Ag₂IF·H₂O (space group P2₁, No. 4), valence-band holes by r2SCAN + spin-orbit coupling -> thermopower at 300 K for a doping level of 1e+18 cm⁻³ 536 μV K⁻¹, thermopower at 300 K for a doping level of 1e+19 cm⁻³ 340 μV K⁻¹, thermopower at 300 K for a doping level of 1e+20 cm⁻³ 160 μV K⁻¹, thermopower at 300 K for a doping level of 1e+21 cm⁻³ 33 μV K⁻¹
L12 PdCu₃ (space group Pm3̄m, No. 221) by DFT-r2SCAN -> average on-site force constant of Pd 169 N/m, average on-site force constant of Cu 110 N/m
2H-silver indium oxide (space group P6₃/mmc, No. 194) by r2SCAN + spin-orbit coupling (remark: The undoped crystal's own electrons and holes change the coefficient by 10 μV/K or more up to 10¹⁸ per cm³ at 600 K and up to 10¹⁹ at 900 K, and the second set's often at heavier doping and lower temperature too. Those values, of which some even have their sign reversed, hang on the gap, and on giving electrons and holes the same relaxation time. r2SCAN usually makes a gap too narrow. HSE06 gives these bands a gap of 1.64 eV) -> intrinsic charge-carrier density (ni, 600 K) 1.3e+17 cm^-3, intrinsic charge-carrier density (ni, 900 K) 2.3e+18 cm^-3
Al1 B1 Cu2 S4 (space group I4̄, No. 82) by DFT-r2SCAN -> fixed-lattice el-ph contribution to dE_g/dT at 300 K -0.23 meV/K, zero-point vibrational correction to the bandgap without lattice expansion -98 meV, fixed-lattice el-ph ΔEg(300 K) including ZPR -136 meV
barium diselenide (space group C2/c, No. 15) by r2SCAN+rVV10 and r2SCAN -> phonon frequency ω of the mode with the highest Raman intensity 235 cm-1, area percentage of the strongest Raman peak 66, absolute Raman scattering efficiency of the strongest line 110000 ×10⁻⁹ per cm per sr, Raman efficiency (total) 170000 ×10⁻⁹ per cm per sr, directionally averaged high-frequency permittivity 6.60
Ba2VOF6 (space group Cc) by r2SCAN+U and HSE06 -> optical permittivity ε_opt 2.60, ionic dielectric constant 7.54, index of refraction (n) 1.61, linear birefringence 0.117, below-bandgap Fresnel reflectance 0.055, high-frequency polarizability α∞ 12.7 Å³ per formula unit
Hg1 O2 Zn1 (space group R3̄m, No. 166) by r2SCAN + spin-orbit coupling (remark: The undoped crystal's own electrons and holes change the coefficient by 10 μV/K or more up to 10¹⁸ per cm³ at 900 K, and the second set's often at heavier doping and lower temperature too. Those values hang on the gap, and on giving electrons and holes the same relaxation time. r2SCAN usually makes a gap too narrow. HSE06 gives these bands a gap of 2.28 eV) -> σ/τ (undoped, 600 K) 0.00027 ×10¹⁸ per Ω m s, σ/τ (undoped, 900 K) 0.018 ×10¹⁸ per Ω m s
O14 P4 Rh2 Sr1 (space group P1̄, No. 2), valence-band holes by HSE06 + spin-orbit coupling -> thermopower at 300 K for a doping level of 1e+18 cm⁻³ 678 μV K⁻¹, thermopower at 300 K for a doping level of 1e+19 cm⁻³ 480 μV K⁻¹, thermopower at 300 K for a doping level of 1e+20 cm⁻³ 282 μV K⁻¹, thermopower at 300 K for a doping level of 1e+21 cm⁻³ 90 μV K⁻¹
Rb2Hg3Te4 (space group Pbcn), Hg 4f core level, reference: mercury, in space group 166 by DFT-r2SCAN -> binding energy EB (E_VBM = 0) 99.77 eV, binding energy shift ΔEB -0.13 eV, initial-state contribution to the binding energy shift -0.71 eV, final-state contribution to the core-level shift 0.59 eV
Br8 Cl2 Sr5 (space group P4/n, No. 85), at 300 K by r2SCAN+rVV10 -> frequency ω at which the normalized cumulative κL reaches 50% 30 cm-1, frequency ω at which the normalized cumulative κL reaches 90% 94 cm-1
Cu1 F11 Na1 Zr2 (space group P1̄, No. 2) by DFT-r2SCAN -> axial strain εa (%) at a volume strain of 1% 0.57, percentage b-axis strain at 1% volumetric strain 0.31, linear strain along c (%) per 1% increase in volume 0.13
Bi1 Lu1 O4 (space group P2₁/c, No. 14) by DFT-r2SCAN (remark: without LO-TO splitting) -> top zone-centre optical mode 673 cm-1
B1 yttrium monoarsenide by DFT-r2SCAN -> phonon energy ħω below which 50% of the resistivity ρ(77 K) arises 22 meV
potassium hexafluoroosmate(V) (space group R3̄, No. 148) by r2SCAN and HSE06 -> optical permittivity ε_opt 2.25, ionic dielectric constant 3.33, index of refraction (n) 1.50, linear birefringence 0.023, below-bandgap Fresnel reflectance 0.040, high-frequency polarizability α∞ 8.24 Å³ per formula unit
Cu2HgSnS4 (space group Pmn21), electrons by HSE06 + spin-orbit coupling -> thermopower at 300 K for a doping level of 1e+18 cm⁻³ -222 μV K⁻¹, thermopower at 300 K for a doping level of 1e+19 cm⁻³ -79 μV K⁻¹, thermopower at 300 K for a doping level of 1e+20 cm⁻³ -24 μV K⁻¹
calcium tellurite (space group P2₁, No. 4) by DFT-r2SCAN -> square root of the per-axis mean-square displacement (MSD) of Ca at 298 K 0.106 Å, square root of the per-axis mean-square displacement (MSD) of Te at 298 K 0.104 Å, square root of the per-axis mean-square displacement (MSD) of O at 298 K 0.130 Å
Cu2 Se4 Si1 Sr1 (space group I222, No. 23) by HSE06 + spin-orbit coupling -> undoped a-axis Seebeck coefficient at 600 K -279 μV K⁻¹, undoped a-axis Seebeck coefficient at 900 K -192 μV K⁻¹, Sb (undoped, 600 K) 346 μV K⁻¹, Sb (undoped, 900 K) 245 μV K⁻¹, undoped thermopower at 600 K with ∇T along c -267 μV K⁻¹, undoped thermopower at 900 K with ∇T along c -196 μV K⁻¹
wurtzite-derived manganese germanium nitride, at 300 K by DFT-r2SCAN -> median heat-carrier MFP 230 nm, median group velocity of heat-carrying phonons 3.4 km/s, median relaxation time τ of the heat carriers 66 ps
cesium tetradecahydrononaborate (space group P1̄, No. 2), valence-band holes by HSE06 + spin-orbit coupling (remark: The holes are so heavy that they may hop rather than move in bands, which the calculation assumes) -> peak τ-scaled power factor σS²/τ at 300 K 5.6 ×10¹⁰ W/(m K² s), peak τ-scaled power factor σS²/τ at 600 K 5.0 ×10¹⁰ W/(m K² s), peak τ-scaled power factor σS²/τ at 900 K 3.9 ×10¹⁰ W/(m K² s)
thallic phosphate (space group Cmcm, No. 63), at 600 K by DFT-r2SCAN -> lattice thermal conductivity along the a axis 2.2 W m⁻¹ K⁻¹, lattice thermal conductivity along the b axis 1.2 W m⁻¹ K⁻¹, c-axis lattice thermal conductivity 1.7 W m⁻¹ K⁻¹
Bi3 Sr1 (space group Pm3̄m, No. 221) by r2SCAN+rVV10 -> NN Sr–Bi separation 3.55 Å
Bi4 Ge1 S7 (space group Cm, No. 8), valence-band holes by HSE06 + spin-orbit coupling -> thermopower at 600 K for a doping level of 1e+18 cm⁻³ 447 μV K⁻¹, thermopower at 600 K for a doping level of 1e+19 cm⁻³ 464 μV K⁻¹, thermopower at 600 K for a doping level of 1e+20 cm⁻³ 272 μV K⁻¹, thermopower at 600 K for a doping level of 1e+21 cm⁻³ 91 μV K⁻¹
As1 In1 O3 (space group R3m, No. 160), valence-band holes by r2SCAN + spin-orbit coupling -> thermopower at 900 K for a doping level of 1e+18 cm⁻³ 864 μV K⁻¹, thermopower at 900 K for a doping level of 1e+19 cm⁻³ 666 μV K⁻¹, thermopower at 900 K for a doping level of 1e+20 cm⁻³ 469 μV K⁻¹, thermopower at 900 K for a doping level of 1e+21 cm⁻³ 276 μV K⁻¹
rhombohedral Bi2Se3 (space group R-3m), at 300 K by r2SCAN+rVV10 -> third- to second-order force ratio F3/F2 in percent at classical thermal displacements 20, 100 × τ_4ph⁻¹/τ_total⁻¹ for heat-carrying modes 6, wave-like tunneling share of κL in percent 7
MgTi2O4 (space group I41/a) by r2SCAN+U -> mean linear expansion coefficient α at 100 K 0.6 ppm/°C, mean linear expansion coefficient α at 200 K 3.5 ppm/°C, mean linear expansion coefficient α at 300 K 5.3 ppm/°C, mean linear expansion coefficient α at 400 K 6.2 ppm/°C, mean linear expansion coefficient α at 500 K 6.7 ppm/°C, mean linear expansion coefficient α at 700 K 7.2 ppm/°C
Al2 As1 Bi1 (space group I4̄2d, No. 122), at 600 K by r2SCAN+rVV10 -> lattice thermal conductivity along the a axis 8.6 W m⁻¹ K⁻¹, lattice thermal conductivity along the b axis 8.6 W m⁻¹ K⁻¹, c-axis lattice thermal conductivity 7.5 W m⁻¹ K⁻¹
Bi2 Mn1 O6 Y1 (space group P1, No. 1) by r2SCAN+U and HSE06 -> ε(0) 30
Ba1 Hf2 Mg2 O7 (space group I4/mmm, No. 139) by DFT-r2SCAN -> square root of the per-axis mean-square displacement (MSD) of Ba at 0 K 0.038 Å, square root of the per-axis mean-square displacement (MSD) of Mg at 0 K 0.050 Å, square root of the per-axis mean-square displacement (MSD) of Hf at 0 K 0.027 Å, square root of the per-axis mean-square displacement (MSD) of O at 0 K 0.057 Å
S3 Sn1 Sr2 (space group Immm, No. 71) by r2SCAN + spin-orbit coupling -> undoped a-axis Seebeck coefficient at 900 K -446 μV K⁻¹, Sb (undoped, 900 K) -283 μV K⁻¹, undoped thermopower at 900 K with ∇T along c 314 μV K⁻¹
Ba2ScTaS6 (space group P21/c), electrons by r2SCAN + spin-orbit coupling (remark: The undoped crystal's own electrons and holes change the coefficient by 10 μV/K or more up to 10¹⁸ per cm³ at 900 K, and the second set's often at heavier doping and lower temperature too. Those values hang on the gap, and on giving electrons and holes the same relaxation time. r2SCAN usually makes a gap too narrow. HSE06 gives these bands a gap of 1.47 eV) -> thermopower at 900 K for a doping level of 1e+18 cm⁻³ -594 μV K⁻¹, thermopower at 900 K for a doping level of 1e+19 cm⁻³ -497 μV K⁻¹, thermopower at 900 K for a doping level of 1e+20 cm⁻³ -302 μV K⁻¹, thermopower at 900 K for a doping level of 1e+21 cm⁻³ -114 μV K⁻¹
RhSbSe (space group P213) by DFT-r2SCAN -> Fröhlich polaron constant α of conduction electrons 0.394, binding energy of the electron polaron 10 meV, electron polaron effective mass 2.4 m_e, Fröhlich polaron coupling constant for holes 0.151, binding energy E_pol of a hole polaron 3.9 meV, polaron-renormalized hole effective mass 0.37 m_e
Mg2 Mn1 O6 W1 (space group R3, No. 146), at 300 K by r2SCAN+U -> κ_lat 6.0 W m⁻¹ K⁻¹, κ_lat without phonon-isotope scattering 6.0 W m⁻¹ K⁻¹, phonon thermal conductivity κph in grains of size 100 nm 3.7 W m⁻¹ K⁻¹, lattice thermal diffusivity αL 2.1 mm²/s, CV per unit volume 2.87 MJ/(m³ K), specific-heat-weighted anharmonic phonon linewidth in percent of frequency 2.0